First-principles data

| crystal | symmetry | method | result |
|---|---|---|---|
| monoclinic Cs₁₅CuPd₈I₁₆Cl₃₂ (10-1) | #8 | DFT-r2SCAN | surface energy 0.1 J/m2 |
| rhombohedral Ta₂CBi₂ (0001) | #166 | r2SCAN+rVV10 | surface energy 0.2 J/m2 |
| tetragonal PdIr₂O₆ | #136 | DFT-r2SCAN | formation energy -0.8 eV/atom |
| monoclinic HfSiS₄ | #12 | DFT-r2SCAN | magnetic moment 0.0 μB/atom |
| monoclinic CoNiSi₂ | #11 | DFT-r2SCAN | calculated band gap 0.0 eV |
| AgMgBeAlTe4 | Pc | derived from a search for surface states (r2SCAN+rVV10) | share of the crystal's semilocal gap that the face keeps 98 % |
| cubic BaSrHfSnO₆ | #216 | DD-RSH-CAM with spin-orbit coupling | calculated excess of the least direct gap over the band gap by DD-RSH-CAM 0.00 eV |
| rhombohedral Ba₁₆Hf₁₅TeO₄₈ | #160 | DFT-r2SCAN | hole self-trapping energy 1.11 eV; depth of the self-trapped hole's level 2.33 eV |